Simulation summary

Within ωB97X-D3(BJ), the reactant complex of the gas-phase protolysis Ru(acac)3 + HCl → Ru(acac)2Cl + Hacac (doublet; Hacac: acetylacetone (enol), acac: acetylacetonate) is found to have a ruthenium–oxygen distance for the bond that the reaction cleaves of 2.02 Å, a Mayer bond order (MBO) of the Ru–O bond cleaved during the reaction of 0.94, a hydrogen–chlorine distance for the bond that the reaction cleaves of 1.31 Å, a Mayer bond order (MBO) of the H–Cl bond cleaved during the reaction of 0.91, a Ru-Cl bond distance (bond that forms during the reaction) of 4.34 Å and a Mayer bond order of the Ru–Cl bond formed in the reaction of 0.00. Within ωB97X-D3(BJ), the gas-phase protolysis RuCl4 + H2O2 → Ru(OOH)Cl3 + HCl is found to have a length of the newly formed Ru–O bond in the first product of 1.80 Å, a Ru-O Mayer BO (bond formed, product 1) of 1.20, a q_Hirshfeld(Ru) in product 1 of 0.55 e, a length of the newly formed H–Cl bond in the second product of 1.28 Å and a H–Cl Mayer bond order in the second product (new bond) of 0.99. the product complex of the gas-phase protolysis Ru(acac)3 + HI → Ru(acac)2I + Hacac (doublet; Hacac: acetylacetone (enol), acac: acetylacetonate) was studied in ωB97X-D3(BJ), where its ruthenium–oxygen distance for the bond that the reaction cleaves equals 2.10 Å, its Mayer bond order (MBO) of the Ru–O bond cleaved during the reaction equals 0.25, its hydrogen–iodine distance for the bond that the reaction cleaves equals 4.43 Å, its Mayer bond order (MBO) of the H–I bond cleaved during the reaction equals 0.00, its Ru-I bond distance (bond that forms during the reaction) equals 2.63 Å and its Mayer bond order of the Ru–I bond formed in the reaction equals 1.00.